Q: What does LDA give for zinc blende tin monocarbide (110) (8.9 Å slab, dangling bonds saturated with H)?
A: The calculated minimum direct energy gap is 1.868 eV.

Task: estimate the HSE06@PBE result for Cd2ZnTe3 (P3m1, no. 156).
Answer: calculated minimum direct energy gap 1.331 eV